Computed values

Q: What does LAK ΔSCF on r2SCAN geometries give for an O atom (neighbours In at 2.03 Å (which has 5 O), In at 2.03 Å (6 O), In at 2.12 Å (5 O); 3.04 Å from the defect) at interstitial H (charge -1; as H on metal; nearest metals In at 1.7 Å, Zn at 2.2 Å, Ga at 3.0 Å, In at 3.1 Å and In at 3.5 Å) in amorphous indium gallium zinc oxide with an atomic ratio of In:Ga:Zn = 10:1:1 (remark: not checked against measurements; a learned potential made the glass; usually not the lowest form at this charge; includes a lasting rearrangement of the glass; without the cell's charged background, about 0.2 eV higher per unit of positive charge)?
A: The ΔEB(O 1s) with respect to the pristine-film O average is -0.45 eV.

Task: estimate the ωB97M-V//ωB97X-D3(BJ) result for the gas-phase ligand exchange PtF6 + SiH2Cl2 → PtClF5 + SiH2ClF.
Answer: ratio of the Eckart tunneling-corrected to the uncorrected rate constant for the highest TS at 100 °C 1, ratio of the Eckart tunneling-corrected to the uncorrected rate constant for the highest TS at 200 °C 1, ratio of the Eckart tunneling-corrected to the uncorrected rate constant for the highest TS at 300 °C 1 and ratio of the Eckart tunneling-corrected to the uncorrected rate constant for the highest TS at 400 °C 1

Task: estimate the HSE result for an Al atom (bonded to 4 O at 1.75 to 1.82 Å; 1.3 Å from the defect's centre; 0.1 Å into the amorphous InGaZnO4 from the interface) at an O vacancy with added 2 Cl (charge 0; 0.9 Å into the amorphous InGaZnO4 from the interface) in a stack of amorphous Al2O3 on amorphous InGaZnO4 (remark: one small model of the interface; includes a wider rearrangement of the stack).
Answer: ground-state intrinsic atomic orbital (IAO) charge on the aluminum atom 1.23 e

Task: estimate the HSE06-D3(BJ) on r2SCAN+rVV10 geometries result for one F atom on free-standing graphene with a four-atom hole (one C and its three neighbours) whose 6 rim atoms each carry one H (remark: r2SCAN+rVV10 missed the one such barrier measured; only between two bound sites, not for getting free; leaving the opening costs more; partly strain, at r2SCAN+rVV10's lattice constant).
Answer: sheet-crossing barrier Eb referenced to the landing site 0.89 eV and E_pen from the most stable site 1.03 eV

Task: estimate the HSE06 on r2SCAN geometries result for an O atom (bonded to 3 In; 2.77 Å from the defect) at an O vacancy holding one H (charge +1; as H on metal; the missing O was bonded to 1 In and 2 Ga; nearest metals Ga at 1.9 Å, Ga at 2.2 Å, In at 2.8 Å, In at 3.4 Å and In at 3.5 Å) in amorphous indium gallium zinc oxide with an atomic ratio of In:Ga:Zn = 3:1:1 (remark: such values missed their lab check; a learned potential made the glass).
Answer: nuclear quadrupole coupling constant C_Q of ¹⁷O 5.46 MHz

Q: What does G0W0@ωB97X-D3(BJ)//ωB97X-D3(BJ) give for gaseous Te(vinyl) (name: vinyltellurium) (remark: not checked against measurements)?
A: The binding energy of occupied level 7, counted from the highest, with levels of like energy grouped is 16.0 eV, the binding energy of occupied level 8, counted from the highest, with levels of like energy grouped is 18.0 eV, the binding energy of occupied level 9, counted from the highest, with levels of like energy grouped is 18.4 eV, the binding energy of occupied level 10, counted from the highest, with levels of like energy grouped is 20.0 eV, the binding energy of occupied level 11, counted from the highest, with levels of like energy grouped is 20.4 eV and the binding energy of occupied level 12, counted from the highest, with levels of like energy grouped is 24.7 eV.

Task: estimate the rev-vdW-DF2//r2SCAN+rVV10 result for a neutral Se atom on Ge's site in Cl-terminated Ge(110) (1.36 nm² surface cell) (remark: r2SCAN+rVV10 missed its lab check; includes the strain of a crowded layer).
Answer: surface segregation energy referenced to layer 6, negative if favored -0.90 eV, energy change on moving the atom from the sixth to the fourth layer -0.15 eV and sixth-to-top-layer segregation energy, site Cl evolved as ½ Cl2 (negative = favourable) -0.30 eV

Q: What does r²SCAN give for Pb on B's site in Al7BN8 in Cm (an ordered alloy)?
A: The Pb–N nearest-neighbour bond length for charge +1 is 2.14 Å, the distance of the Pb atom from the lattice site, charge +1 is 0.08 Å, the Pb–N nearest-neighbour bond length for charge 0 is 2.23 Å, the distance of the Pb atom from the lattice site, charge 0 is 0.09 Å, the Pb–N nearest-neighbour bond length for charge -1 is 2.32 Å and the distance of the Pb atom from the lattice site, charge -1 is 0.11 Å.